H3PO4-mediated Si–O bond hydrolysis in Si(OSiH3)2(OH)–OH (SiO2 cluster model) in water, 3 further explicit waters, etchant at 1 mol/L, an alternative to the lowest path found, associative path
functional: PBE0-D3(BJ)/SMD//B3LYP-D4
remark: this method missed its lab check
Gibbs energy barrier at 25 °C (largest rise from the reactants or any minimum reached first): 81.3 kJ/mol

Ta-O bond breaking by HF(aq) in Ta2O5 modeled as a TaO(OH)2-OTaO(OH)2 cluster, no further explicit waters, etchant at 1 mol/L, a path on which the metal first binds the new group
functional: r²SCAN-D4/SMD//B3LYP-D4
remark: this method missed its lab check; the metal has fewer neighbors than in many solids, so may react far more easily than its film; the metal may hold too few waters; ωB97M-V's barriers on metals are below measured ones; forms with a further bridge, which can be much lower, were left out
Gibbs energy barrier at 25 °C (largest rise from the reactants or any minimum reached first): 67.4 kJ/mol
log10 of the Eyring rate per bond in s⁻¹ (25 °C, 1 mol/L of etchant): 1.0